Calculated properties

Calculations on the (100) surface of Hf2Zr4AgHg (Pmmm) with r2SCAN+rVV10 yield a surface energy of 2.05 J/m2.
Calculations on the (10-12) facet of Ti₂Co₃Si (P6₃/mmc) with r2SCAN meta-GGA yield a surface energy of 2.52 J/m2.
With r2SCAN+rVV10, we obtain for the (001) facet of Sc₄Ta₂N₇ (I4/mmm) a surface energy of 1.42 J/m2.
Calculations on the (110) facet of Sn(PO₄)(OH)·H₂O (P2₁/c) with r2SCAN meta-GGA yield a surface energy of 0.38 J/m2.
Calculations on the (01-18) surface of GaAlSb2 (R3m) with r2SCAN+rVV10 yield a surface energy of 0.73 J/m2.
Calculations on the (110) surface of MgPtSn (F-43m) with r2SCAN meta-GGA yield a surface energy of 1.04 J/m2.
Calculations on the (110) facet of Fe₄B (P-42₁c) with r2SCAN meta-GGA yield a surface energy of 2.24 J/m2.
Calculations on the (112) facet of MnNi₂CdSb₂ (I-42d) with r2SCAN meta-GGA yield a surface energy of 1.03 J/m2.
With r2SCAN meta-GGA, we obtain for the (111) surface of Na3LiW2Mo4Se8 (P-1) a surface energy of 0.46 J/m2.
Calculations on the (230) surface of Ag2ZnSiS4 (Pc) with r2SCAN meta-GGA (remark: perhaps lowered by a distortion) yield a surface energy of 0.36 J/m2.
With r2SCAN meta-GGA, we obtain for the (001) facet of ZrVGe (P4/nmm) a surface energy of 2.07 J/m2.
With r2SCAN+rVV10, we obtain for the (11-1) facet of In₃AsSe₃ (Pm) a surface energy of 0.55 J/m2.
Calculations on the (151) facet of La₂Hg₅Sn₃ (Cmmm) with r2SCAN meta-GGA yield a surface energy of 0.55 J/m2.
With r2SCAN meta-GGA, we obtain for the (-112) facet of ordered In₀.₉₅Al₀.₀₅Sb₀.₂As₀.₈ (P1) a surface energy of 0.47 J/m2.
With r2SCAN meta-GGA, we obtain for the (20-1) facet of LiAg₃Te₂ (P2₁/c) a surface energy of 0.28 J/m2.
Calculations on the (331) facet of TiSn₆O₈ (F-43m) with r2SCAN+rVV10 yield a surface energy of 0.53 J/m2.